porous organosilicate glass (SiCOH) with two methyl groups to three Si (modelled as Si27C18O45H54), one HCl molecule, at one cell's bottleneck, centred 3.03 Å from the nearest atom of the undisturbed glass, closest contact H to H 2.36 Å; PBE0-D3(BJ) on r2SCAN+rVV10 geometries (remark: not checked against measurements; the glass is a bond-switching model; the gas only turns or shifts at the saddle; the top is approximate, as no saddle converged); E_a for permeation (highest transition state on the easiest route through the glass vs. the free gas): -0.24 eV; diffusion energy barrier ΔE_diff (top of the easiest pathway through the glass, with the lowest-energy site as zero): 0.19 eV
a (100) superlattice of rutile TiO2 and SiO2, 5 and 1 cation planes in turn, stress-free, space group P2/m, the ideal rutile cell's axes, single domain at 0 K and fixed strain; DFT-PBEsol (remark: the same calculation in r2SCAN+rVV10 missed its lab check; undoped rutile TiO2 comes out much too soft); lowest principal static dielectric constant: 53.0; principal static dielectric constant ε_2 (ε_1 ≤ ε_2 ≤ ε_3): 95.0; maximum principal static relative permittivity: 288
bare (111)-oriented rhodium surface, F atom (in F5Mo; bonded to Mo) of the adsorbed product of the step MoF6 → MoF5* + F*, adsorbed at an areal density of 1.01/nm²; r2SCAN ΔSCF on r2SCAN+rVV10 geometries (remark: its lab check passed, but had no case like this; the product may have lower forms); F 1s core-level binding energy (CLBE, Fermi-level reference, aligned to one measured peak): 683.86 eV
non-crystalline SiO2 with 4.1 surface OH groups per square nanometer, reaction O-[C5H13O2Si]* + Mo(NtBu)2(NMe2)2 → O-Mo(NtBu)2(NMe2)* + [C5H13O2Si]NMe2 (Mo(NtBu)2(NMe2)2 = bis(tert-butylimido)bis(dimethylamido)molybdenum) at a full inhibitor layer of trimethoxy(propyl)silane (bound by Si(nPr)(OMe)3 + H* → SiC5H13O2* + CH4O; 2.8 per nm²), surface cell area 1.45 nm²; HSE06-D3(BJ)//r2SCAN+rVV10 (remark: not checked against measurements; from a constrained structure, not a true saddle; one patch of a glass that a learned potential made; the slab has a lower form); transition-state energy relative to the separated reactants: 4.30 eV; surface reaction barrier starting from the adsorbed state: 5.10 eV
BCl3 adsorbed on bare Ti-terminated TiN(111), adsorbed without dissociation, 1.08/nm²; vdW-DF2 (remark: at best metastable, as a reacted form is lower in r2SCAN+rVV10); shortest bond from adsorbate Cl to surface Ti: 2.56 Å
one Cr atom on suspended single-layer 1H-WS2 with a pair of neighbouring V_S in the upper face, at the saddle point for penetration through the sheet; r2SCAN+rVV10; E_def of the sheet: 5.53 eV
F-doped silicon oxide (SiOF) with 7 at.% F (amorphous Si36F8O68 model), reaction Si-F + HBr → Si-Br + HF of one molecule with one Si-F bond, one typical 1.58 Å bond, first coordination shell of the target Si: 1 × F at 1.58 Å and 3 × O at 1.60, 1.62, 1.62 Å, leaving F 1-fold coordinated by Si; r2SCAN on r2SCAN+rVV10 geometries (remark: the same calculation in r2SCAN+rVV10 missed its lab check on reaction energies; the glass is a bond-switching model); energy change on reaction (starting from the free gas and the empty glass, by-product lost to the gas phase, negative if energetically favoured): 0.99 eV
a-In–Ga–Zn–O with cation ratio In:Ga:Zn = 1:1:2, H atom (of a hydroxyl; nearest O at 0.966 and 2.62 Å; its O has Zn at 1.91 Å (which has 4 O), Zn at 2.05 Å (5 O)) at interstitial H (charge -1; as a hydroxyl; nearest metals Zn at 2.5 Å, Zn at 2.6 Å, Ga at 2.9 Å, In at 3.4 Å and Ga at 3.5 Å); HSE06 on r2SCAN geometries (remark: such values missed their lab check, which had only other elements; a learned potential made the glass; metals trap two of the electrons, and in HSE06 such forms are almost never as stable as charge +1); NQCC C_Q for ²H: 0.305 MHz; EFG asymmetry parameter η: 0.06
isolated Cu adatom on Ti(0001) under 3% biaxial tensile strain; transition-state theory on RPBE with PBEsol's prefactor (remark: not checked against measurements; only a scale, as the barrier is under 3 kT); site-to-site jump frequency per path along the easiest direction at 25 °C: 5.5e+11 s⁻¹; site-to-site jump frequency per path along the easiest direction at 100 °C: 7.3e+11 s⁻¹; site-to-site jump frequency per path along the easiest direction at 250 °C: 9.9e+11 s⁻¹; site-to-site jump frequency per path along the easiest direction at 400 °C: 1.2e+12 s⁻¹
m-HfO2, interstitial B (B_i), charge +2, spin 1/2, about C1 symmetry, nucleus: Hf with 7 O at 2.05 to 2.27 Å, 2.91 Å from the atom with the most spin; DFT-HSE06 (remark: this charge is never the stable one; the isotropic part lacks core polarization); Hf-177 isotropic HFCC: 21.5 MHz; dipolar ¹⁷⁷Hf hyperfine coupling constant T (A∥ = a_iso + 2T): 5.77 MHz
decomposition of surface-bound CH2CHCHCH2 to surface-bound CH2CHCHCH and hydrogen adatom on Ru(10-15); harmonic transition-state theory on r2SCAN+rVV10//rev-vdW-DF2 (remark: the same calculation in rev-vdW-DF2 missed its lab check on barriers); log₁₀ of the forward rate constant k_f (s⁻¹) at 200 °C: 3.7; log₁₀ of the forward rate constant k_f (s⁻¹) at 300 °C: 5.3; log₁₀ of the forward rate constant k_f (s⁻¹) at 400 °C: 6.4; log10 of the reverse rate constant in s⁻¹ at 300 °C, per site at unit coverages: 5.4; log10 γ at 300 °C, γ = reaction probability per gas-surface collision: 0.0
gas-phase reaction Ti(OMe)3(OtBu) → Ti(OH)(OMe)3 + Me2C=CH2; PBE0-D3(BJ) (remark: not checked against measurements); reaction enthalpy ΔH_r at T = 298 K: 79.3 kJ/mol; reaction entropy at 298 K and 1 bar: 188 J/(mol K)